Computed values

MACE-MPA-0 (machine-learned potential) gives triclinic ordered Ba0.5Sr0.5Al2O4 in #1 a volume of 15.0 Å³ per atom. HSE gives PbMnZnF6 in P312 a volume of 15.3 Å³ per atom.